Simulation summary

At the PBEsol level, ZnMg2HgS2Te2 (space group No. 1) (remark: doubtful: the gap is so narrow that the bands may be inverted) shows a harmonic mean of the directional hole effective masses of 0.174 mₑ.
At the PBEsol level, vanadium substituting for Cd (site 1 of 4) in Cd4SeTe3 (space group No. 160) (6.25% V) (remark: doubtful: the moment doesn't fit the electron count, so bands are partly filled on this k-mesh) shows a total spin moment per cell of 2.805 Bohr magnetons and a maximum site-projected spin moment of 2.287 Bohr magnetons.
According to PET-MAD-S 1.6 (machine-learned potential), PbZnS2 (space group R3m) (remark: without LO-TO splitting) has a highest phonon wavenumber at q = 0 (without LO–TO splitting) of 314 cm^-1.
At the optB86b-vdW level, Al3Ru2 (space group No. 139) (remark: doubtful: it includes the strain energy of another functional's geometry) shows a heat of formation of -0.66 eV atom⁻¹.
At the PBEsol level, a sheet of SnReS4 (remark: doubtful) shows a vacuum work function of 5.51 eV.
According to HSE06@PBE, a ZnMgO2(11-20) slab (space group No. 156) (9.9 Å film) has an E_vac − E_VBM of 7.26 eV.
According to r2SCAN, the (010) surface of C54 TiGe2 (space group Fddd) (4.3 Å film) has a near-Fermi-level density of states (DOS, window half-width ≈ 0.2 eV) of 0.608 states/eV per atom.
At the r2SCAN level, a 2D slab of CrOCl shows a maximum site-projected spin moment of 2.446 Bohr magnetons.
At the HSE06@PBE level, a sheet of SnSSe (space group C2/m) (1 layer) shows a calculated lowest direct band-gap energy E_dir of 1.640 eV.
According to LDA, a CoLaSi(1 0 0) slab (space group No. 129) (10.1 Å film) (remark: doubtful: it includes the strain energy of another functional's geometry) has a specific surface energy of 1.35 J/m².
According to LDA, Cd2SeTe (space group No. 115) has a calculated energy of the lowest unoccupied state relative to the highest occupied state of 0.193 eV.
According to PET-OMAD-S (machine-learned potential), Ba2Si3Ge (space group No. 44) has a heat of formation of -0.42 eV atom⁻¹.
According to LDA, a neutral C monovacancy in Si2COS (space group No. 9) (30-atom cell, from the pure elements) (remark: doubtful: it includes the strain energy of another functional's geometry) has a defect formation enthalpy ΔHf of 1.54 eV.
At the r2SCAN level, a 2D slab of Y3ICl2 shows a heat of formation of -1.52 eV atom⁻¹.
According to r2SCAN+rVV10, Al4GaP5 (space group No. 44) has a mean atomic volume of 20.4 Å³/atom.
According to MACE-MPA-0 (machine-learned potential), NbNa2SbO6 (space group No. 146) has a mean atomic volume of 13.5 Å³/atom.
At the PBEsol level, a neutral B antisite on the P site in B2NP (space group No. 160) (52-atom cell) (remark: doubtful) shows a total spin moment per cell of 0.175 Bohr magnetons and a maximum site-projected spin moment of 0.024 Bohr magnetons.
According to WC, a SnPbTe2(11-20) slab (space group No. 166) (4.5 Å film) has a calculated band gap of 0.80 eV.
At the WC level, Ta3Hf (space group No. 65) shows a near-Fermi-level density of states (DOS, window half-width ≈ 0.2 eV) of 1.473 states/eV per atom.
At the PBE level, a VTiO4(1 0 0) slab (space group No. 65) (9.7 Å film) (remark: doubtful: it includes the strain energy of another functional's geometry) shows a specific surface energy of 0.61 J/m².
According to PBE, Y4O4TeSe (space group No. 65) (remark: doubtful: it includes the strain energy of another functional's geometry) has an Y2O2Te–Y2O2Se mixing energy (I4/mmm endmembers as reference) of 5.661 meV/atom.
At the PET-MAD-S 1.6 (machine-learned potential) level, Al3CuPt (space group No. 156) shows a second-order elastic constant C44 of 70.98 GPa.
At the PBEsol level, a sheet of HfSnN2Cl2 shows an EA of 5.54 eV.
According to EAM (force field), a CuAl2(0001) slab (space group No. 164) (6.2 Å film) has a specific surface energy of 1.01 J/m².